HSE06 predicts that aluminum substituting for magnesium in B1 magnesium selenide has a donor level (+1/0) above E<sub>v</sub> of 2.42 eV, a donor level (+1/0) below E<sub>c</sub> of 0.23 eV, an acceptor level (0/-1) above E<sub>v</sub> of 2.58 eV and an acceptor level (0/-1) below E<sub>c</sub> of 0.08 eV.